Ti2GaAl (No. 123) was studied in r²SCAN, where its root-mean-square Fermi velocity equals 4.58 10⁵ m/s, its plasma frequency along a equals 5.12 eV, its plasma frequency along b equals 5.12 eV and its plasma frequency along c equals 4.34 eV. Within r²SCAN, WIr2 (No. 11) is found to have a root-mean-square Fermi velocity of 2.75 10⁵ m/s, a plasma frequency along a of 2.54 eV, a plasma frequency along b of 2.81 eV and a plasma frequency along c of 2.31 eV. TaNi5 (No. 216) was studied in r²SCAN, where its root-mean-square Fermi velocity equals 2.71 10⁵ m/s, its plasma frequency along a equals 3.38 eV, its plasma frequency along b equals 3.38 eV and its plasma frequency along c equals 3.38 eV. Within r²SCAN, CoAl5 (No. 140) is found to have a root-mean-square Fermi velocity of 4.10 10⁵ m/s, a plasma frequency along a of 2.86 eV, a plasma frequency along b of 2.86 eV and a plasma frequency along c of 2.14 eV. Co2WAl (Fm-3m) was studied in r²SCAN, where its root-mean-square Fermi velocity equals 4.24 10⁵ m/s, its plasma frequency along a equals 3.97 eV, its plasma frequency along b equals 3.97 eV and its plasma frequency along c equals 3.97 eV. Within r²SCAN, Ta4Co8Ga3Al (No. 139) is found to have a root-mean-square Fermi velocity of 4.95 10⁵ m/s, a plasma frequency along a of 3.05 eV, a plasma frequency along b of 3.05 eV and a plasma frequency along c of 2.99 eV. Within r²SCAN, Mo3Si5 (No. 123) is found to have a root-mean-square Fermi velocity of 4.96 10⁵ m/s, a plasma frequency along a of 4.82 eV, a plasma frequency along b of 4.82 eV and a plasma frequency along c of 3.27 eV. Within r²SCAN, HfZrNi2 (No. 26) is found to have a root-mean-square Fermi velocity of 3.34 10⁵ m/s, a plasma frequency along a of 2.83 eV, a plasma frequency along b of 3.54 eV and a plasma frequency along c of 3.18 eV.